polar orthorhombic (Pca21) HfO2 with In on 12.5% of the cation sites and Nb on 12.5% of the cation sites, unstressed, a single quasi-random Hf24In4Nb4O64 supercell, uniform P reversal in which polar and spacer layers trade places by HSE06 on r2SCAN+rVV10 geometries → theoretical bandgap energy (at the transition state) 5.0 eV
Hf0.5Zr0.5O2 in the polar orthorhombic Pca2_1 structure with Y replacing 12.5% and Ce replacing 6.25% of the cations, charge-balanced by vacancies on 3.12% of the O sites, 0 GPa, one Hf13Zr13Y4Ce2O62 quasirandom supercell, spatially uniform +P to −P switching, cross-plane oxygen motion through Pbcm by HSE06 on r2SCAN+rVV10 geometries (remark: the polar phase is strongly distorted; a more distorted form of the stress-free polar phase is lower) → theoretical bandgap energy (at the transition state) 3.7 eV
vacancy-compensated Al-doped Pca2₁ Hf0.5Zr0.5O2, Al on 18.8% of cation sites and vacancies on 4.69% of O sites, zero stress, one Hf13Zr13Al6O61 special quasirandom structure (SQS) by r2SCAN+rVV10 (remark: not checked against measurements) → theoretical bandgap energy (counting any defect levels) 4.3 eV
Ca-Ta co-doped h-BN-like GaN (33.3% Ca, 16.7% Ta of cation sites), constrained to be planar, zero stress, one Ga24Ca16Ta8N48 special quasirandom structure (SQS) by HSE06 on r2SCAN+rVV10 geometries (remark: this method missed its lab check) → theoretical bandgap energy (counting any defect levels) 2.4 eV
vanadium- and nitrogen-doped tetragonal Hf0.5Zr0.5O2 (space group P42/nmc) with V on 6.25% of the cation sites and N on 3.12% of the anion sites, zero stress, one Hf15Zr15V2O62N2 special quasirandom structure (SQS) by HSE06 on r2SCAN+rVV10 geometries (remark: not checked against measurements) → theoretical bandgap energy (counting any defect levels) 4.1 eV
tetragonal (P42/nmc) Hf0.5Zr0.5O2 doped with 3.12 at.% Ti (cation basis), zero stress, one Zr16Hf15TiO64 special quasirandom structure (SQS) by DFT (LDA) (remark: not checked against measurements) → theoretical bandgap energy (counting any defect levels) 3.5 eV
wurtzite GaN with Ca on 12.5% of the cation sites and compensating vacancies on 4.17% of the N sites, stress-free, one quasi-random Ga42Ca6N46 cell, uniform polarization reversal through the layered hexagonal structure by HSE06 on r2SCAN+rVV10 geometries → theoretical bandgap energy (at the transition state) 1.1 eV
monoclinic (P21/c) HfO2 with Sc on 6.25% of the cation sites and W on 3.12% of the cation sites, stress-free, one quasi-random Hf29Sc2WO64 cell by DFT-HSE06 (remark: not checked against measurements) → theoretical bandgap energy (counting any defect levels) 3.9 eV
α-In2Se3-like monolayer In2S3, biaxially strained by +4%, initialized in a polar state and then relaxed, six-coordinate metal layer above the four-coordinate one by PBEsol with spin-orbit coupling (remark: not checked against measurements) → theoretical bandgap energy 0.9 eV
180-degree domain wall lying in (010) in ferroelectric Pca21 HfO2, with the tetragonal pattern kept and the polar layers in register, under +2% biaxial strain normal to the polar axis by HSE06 on r2SCAN+rVV10 geometries (remark: not checked against measurements) → theoretical bandgap energy (of a single domain, on the supercell's k-mesh) 6.1 eV, theoretical bandgap energy (with the walls, on the supercell's k-mesh) 6.1 eV, ΔE_VBM relative to a single domain 0.04 eV, conduction band offset relative to a single domain 0.01 eV
non-polar Pbcn phase of HfO2 with 3.12% of the cations replaced by Cd and 1.56% of the O sites vacant for charge compensation, zero stress, one Hf31CdO63 special quasirandom structure (SQS) by HSE06 on r2SCAN+rVV10 geometries (remark: not checked against measurements) → theoretical bandgap energy (counting any defect levels) 4.6 eV
La-doped wurtzite Al0.75Sc0.25N with La on 16.7% of cation sites, (0001)-oriented film at -2% epitaxial strain, biaxial, one Al28Sc12La8N48 special quasirandom structure, uniform switching through the hexagonal layered (h-BN-type) phase by HSE06 on r2SCAN+rVV10 geometries → theoretical bandgap energy (at the transition state) 2.8 eV
rs-Al0.83Sc0.17N with 8.33 cation% In, zero stress, one Al36Sc8In4N48 special quasirandom structure (SQS) by HSE06 on r2SCAN+rVV10 geometries (remark: this method missed its lab check) → theoretical bandgap energy (counting any defect levels) 3.6 eV
anatase polymorph of TiO2 with 2 Sc and 1 Mo incorporated substitutionally at Ti sites for every 8 formula units, energetically most favorable arrangement found, stress-free monoclinic cell (Cm) by DD-PBE0 on r2SCAN+rVV10 geometries (remark: not checked against measurements) → theoretical bandgap energy 3.3 eV
ZrO2 with the monoclinic P21/c structure and dual cation substitution by Ga (6.25%) and Nb (6.25%), zero stress, one Zr28Ga2Nb2O64 special quasirandom structure (SQS) by DFT-r2SCAN (remark: not checked against measurements) → theoretical bandgap energy (counting any defect levels) 3.6 eV
tetragonal (P42/nmc) Hf0.5Zr0.5O2 with Gd on 12.5% of the cation sites, Ce on 6.25% of the cation sites and compensating vacancies on 3.12% of the O sites, stress-free, one quasi-random Hf13Zr13Gd4Ce2O62 cell by HSE06 on r2SCAN+rVV10 geometries (remark: not checked against measurements; the tetragonal cell is distorted, and is tetragonal only on average; nearer to cubic than to tetragonal; 4f levels left out) → theoretical bandgap energy (counting any defect levels) 3.8 eV
undoped tetragonal HfO2 (P42/nmc) with charge-uncompensated vacancies on 3.12% of O sites, constrained to polar-phase (111) (ε_biaxial = -2%), own most stable orientation, Hf32O62 per cell by HSE06 on r2SCAN+rVV10 geometries (remark: not checked against measurements; the tetragonal cell is distorted, and is tetragonal only on average) → theoretical bandgap energy (counting any defect levels) 2.1 eV
Y,Ti-codoped m-ZrO2 (P21/c), 6.25% Y and 3.12% Ti per cation site, compensating V_O on 1.56% of O sites, zero stress, one Zr29Y2TiO63 special quasirandom structure (SQS) by DFT-HSE06 (remark: not checked against measurements) → theoretical bandgap energy (counting any defect levels) 4.5 eV
antipolar orthorhombic (Pbca) Hf0.5Zr0.5O2 with Y on 18.8% of the cation sites and compensating vacancies on 4.69% of the O sites, stress-free, one quasi-random Hf13Zr13Y6O61 cell by HSE06 on r2SCAN+rVV10 geometries (remark: not checked against measurements; the antipolar phase is strongly distorted; a more distorted form of the stress-free antipolar phase is lower) → theoretical bandgap energy (counting any defect levels) 5.4 eV
Lu-substituted Al0.75Sc0.25N in the layered hexagonal phase, kept flat, with Lu at 12.5% cation-site occupancy, zero stress, one Al30Sc12Lu6N48 special quasirandom structure (SQS) by HSE06 on r2SCAN+rVV10 geometries (remark: this method missed its lab check) → theoretical bandgap energy (counting any defect levels) 2.7 eV
polar orthorhombic (Pca21) ZrO2 with Bi on 6.25% of the cation sites and compensating vacancies on 1.56% of the O sites, stress-free, one quasi-random Zr30Bi2O63 cell by HSE06 on r2SCAN+rVV10 geometries (remark: not checked against measurements) → theoretical bandgap energy (counting any defect levels) 3.6 eV
BaZrO3 perovskite, (001) film at +2% biaxial strain, space group Fmmm by DD-PBE0 on r2SCAN+rVV10 geometries (remark: not checked against measurements) → theoretical bandgap energy 4.9 eV
wurtzite GaN with Gd on 8.33% of the cation sites, (0001) film at +3% biaxial strain, one quasi-random Ga44Gd4N48 cell by DFT (LDA) (remark: the same calculation in HSE06 missed its lab check; 4f levels left out) → theoretical bandgap energy (counting any defect levels) 1.7 eV
HfO2 in the tetragonal P42/nmc structure with In replacing 6.25% of the cations, charge-balanced by vacancies on 1.56% of the O sites, zero stress, one Hf30In2O63 special quasirandom structure (SQS) by DFT-HSE06 (remark: not checked against measurements; the tetragonal cell is distorted, and is tetragonal only on average) → theoretical bandgap energy (counting any defect levels) 5.2 eV
ZrO2 in the tetragonal P42/nmc structure with Sb replacing 18.8% of the cations, charge-balanced by vacancies on 4.69% of the O sites, zero stress, one Zr26Sb6O61 special quasirandom structure (SQS) by DFT-PBEsol (remark: not checked against measurements; the tetragonal cell is distorted, and is tetragonal only on average) → theoretical bandgap energy (counting any defect levels) 2.9 eV
head-to-tail 90° domain wall on the (011) plane in Pca21 ZrO2, a twin that exchanges b and c, by the operation (-a,c,b) by r2SCAN+rVV10 (remark: not checked against measurements) → theoretical bandgap energy (of a single domain, on the supercell's k-mesh) 4.4 eV, theoretical bandgap energy (with the walls, on the supercell's k-mesh) 4.0 eV, ΔE_VBM relative to a single domain 0.08 eV, conduction band offset relative to a single domain -0.29 eV, size of the potential step across the wall 0.33 eV
polar orthorhombic (Pca21) Hf0.5Zr0.5O2, (111) film at +3% biaxial strain, one quasi-random Hf16Zr16O64 cell by HSE06 on r2SCAN+rVV10 geometries (remark: not checked against measurements) → theoretical bandgap energy 5.7 eV
wurtzite GaN with La on 16.7% of the cation sites, stress-free, one quasi-random Ga40La8N48 cell by DFT-r2SCAN (remark: the same calculation in HSE06 missed its lab check) → theoretical bandgap energy (counting any defect levels) 1.7 eV
monoclinic (P21/c) Hf0.5Zr0.5O2 with Sn on 6.25% of the cation sites, stress-free, one quasi-random Hf15Zr15Sn2O64 cell by HSE06 on r2SCAN+rVV10 geometries (remark: not checked against measurements) → theoretical bandgap energy (counting any defect levels) 5.2 eV
wurtzite AlN co-doped with Ca (16.7% of cation sites) and Si (16.7% of cation sites), (0001) growth plane, -3% biaxial strain, disorder represented by a single quasi-random Al32Ca8Si8N48 supercell by DFT-r2SCAN (remark: the same calculation in HSE06 missed its lab check) → theoretical bandgap energy (counting any defect levels) 3.1 eV
perovskite CaZrO3, (110) film at +2% biaxial strain, space group Pnma by DFT-PBEsol (remark: not checked against measurements) → theoretical bandgap energy 4.1 eV
(100)-oriented TiO2/SiO2 superlattice in the rutile structure, 2 and 2 cation planes in turn, stress-free, space group Pmn21 by HSE06 on r2SCAN+rVV10 geometries (remark: not checked against measurements) → theoretical bandgap energy 3.3 eV